Calculated properties

Compound	Space group	Method	Calculated band gap [eV]	observed
germanium carbide	P6_3/mmc	SCAN	1.18	-
BaSrTi2O6	Fm-3m	DFT (PBEsol)	1.82	Ba0.5Sr0.5TiO3 (alloy, Pm-3m): optical gap = 3.2 eV (film, spin-coated at 8000 rpm on Si, annealed at 850 C, Tauc plot from reflectance)